Calculated properties

| Compound | Symmetry | Theory | Remark | ΔE_mix vs. Cc In2Te5 and Cc Ga2Te5 [meV per atom] |
|---|---|---|---|---|
| Ga3InTe10 | Cm | SCAN | doubtful: it includes the strain energy of another functional's geometry | 3.678 |